LAK + Boltzmann transport with a constant mean free path run on LiMgAuSn (space group F-43m), r2SCAN structure (remark: the same calculation in r2SCAN missed its lab check; the lattice has imaginary phonons at 295 K in one or more functionals) finished: ordinary weak-field Hall coefficient at 295 K (negative if electron-like) = 2.17 ×10⁻¹⁰ m³/C